Calculated properties

1. Sn2Cu2AuPd (I4mm, No. 107): DFT (PBE) a 4.006 Å, cell parameter along the c axis 13.41 Å, calculated density 10.31 g/cm³, average distance from each atom to its closest neighbor 2.696 Å, smallest interatomic separation 2.650 Å
2. MoTaS2Se2 (P-6m2, No. 187): rev-vdW-DF2 (remark: doubtful) density of states within about 0.4 eV of the Fermi energy 0.401 states/eV per atom
3. ZrHfGe2O8 (Cm, No. 8): MACE-MPA-0 (machine-learned potential) bulk modulus 135 GPa
4. Pt3PdSe4S4 (P-1, No. 2): DFT (PBEsol) ΔHf -0.29 eV per atom